Calculated properties

At the r²SCAN level, a neutral Sn-on-Na antisite in NaSnSb (P63mc) (24-atom cell) shows an avg. 1NN radial relaxation around the defect (+ outward, − inward) of -0.049 angstrom and a largest displacement magnitude among host-lattice atoms of 0.274 angstrom.
According to GGA-PBE, the (11-20) surface of EuGe2-type CaSi2 (P-3m1) (9.7 Å film) has a surface formation energy of 0.8 J m⁻².
According to PET-OMAD-S (machine-learned potential), As_Se (site 2 of 5) in Ta2W2Se5Te3 (No. 156) (1 in 15) (remark: doubtful: it includes the strain energy of another functional's geometry) has a substitution energy of 1.5 eV.
At the AM05 level, metallic rhodium shows a density of states within about 0.4 eV of the Fermi energy of 1.345 states/eV per atom.